Calculated properties

## orthorhombic Pb2Sn2SeTe3 (Cmmm), at 1 GPa
r²SCAN results
longest distance from Sn to its first shell of neighbours: 3.230 Å
change in volume: -2.145 %